Calculated properties

Formula, Case, Functional, d_avg of the bonds involved in the stretching mode [angstrom]
α-cristobalite SiO₂(101) surface with 4.9 single silanol groups per nm², "band of the O-H stretch of weakly hydrogen-bonded OH bonded to Si (the higher in wavenumber of 2 such; one mode per cell) at the reacting site before the step Hf-O-H* + TiCl4 → Hf-O-TiCl3* + HCl (earlier: HfCl4 binds at O-H and loses Cl as HCl, then H2O replaces the grafted group's Cl with OH, releasing HCl (three times)), 1.6 nm² cell", rev-vdW-DF2, 0.975